{"formula": "a-InGaZnO₄ (cooling rate 270 K/ps)", "case": "O atom (bonded to 2 In and 1 Zn; 2.84 Å from the defect) at an O vacancy (charge +2; the missing O was bonded to 1 In, 2 Ga and 1 Zn; nearest metals Ga at 2.1 Å, In at 2.2 Å, Ga at 2.3 Å, Zn at 2.4 Å and Ga at 3.6 Å)", "xc": "LAK on r2SCAN geometries", "remark": "such values missed their lab check; a learned potential made the glass", "quadrupole coupling C_Q of ¹⁷O [MHz]": 4.87}